With r2SCAN, we obtain for BaHg₂ [P6/mmm] an energy of formation of -0.58 eV/atom. With r2SCAN, we obtain for Ni₁₇Y₂ [R-3m] an energy of formation of -0.17 eV/atom. With r2SCAN, we obtain for YCu2Ga3 [P6/mmm] an energy of formation of -0.43 eV/atom. Calculations on FrH₂Rb [P4/mmm] with r²SCAN+rVV10 yield an energy of formation of -0.23 eV/atom. With r2SCAN, we obtain for Se₂SnV [R-3m] an energy of formation of -0.62 eV/atom. With r2SCAN, we obtain for Au₂CrPd₆ [P4₂/mnm] an energy of formation of -0.12 eV/atom. With r2SCAN, we obtain for BCo₂HfRu [P4/mmm] an energy of formation of -0.40 eV/atom. With r2SCAN, we obtain for Ga₅Mg₂ [I4/mmm] an energy of formation of -0.14 eV/atom. As measured, it has a formation enthalpy of -69.3 kJ/mol (referred to solid Mg and solid Ga). With r²SCAN+rVV10, we obtain for Rb2Nd2US6 [C2/m] an energy of formation of -2.02 eV/atom. Calculations on H₈PaSr₂ [Immm] with r2SCAN yield an energy of formation of -0.54 eV/atom. With r2SCAN, we obtain for Ti3VIr2 [P-3m1] an energy of formation of -0.80 eV/atom. With r2SCAN, we obtain for Au₂CuF₆ [C2/c] an energy of formation of -1.25 eV/atom. With r2SCAN, we obtain for CoRh2 [P-3m1] an energy of formation of 0.05 eV/atom. Calculations on FeMn₂O₂₄P₆V₃ [P1] with r²SCAN+U yield an energy of formation of -2.44 eV/atom. Calculations on FeMnO₁₂P₃Ti [R3c] with r²SCAN+U yield an energy of formation of -2.54 eV/atom. With r2SCAN, we obtain for Ga₂GeIr [Cmcm] an energy of formation of -0.24 eV/atom. Calculations on As₄CS₃Y₈ [R-3m] with r2SCAN yield an energy of formation of -1.84 eV/atom. With r²SCAN+U+rVV10, we obtain for Cl₁₁PW₄ [P1] an energy of formation of -0.90 eV/atom. With r2SCAN, we obtain for CGaV₂ [R3m] an energy of formation of -0.57 eV/atom. Calculations on CoRh₅V₂ [Pbam] with r2SCAN yield an energy of formation of -0.35 eV/atom. Calculations on N₄NpUZr₂ [P2/m] with r2SCAN yield an energy of formation of -1.79 eV/atom. With r2SCAN, we obtain for Mn3Au11 [C2/m] an energy of formation of -0.21 eV/atom. With r2SCAN, we obtain for As₂PdRuSr [I-4m2] an energy of formation of -0.72 eV/atom. Calculations on CHf₂Sc₂Sn₂ [I4/mmm] with r2SCAN yield an energy of formation of -0.72 eV/atom.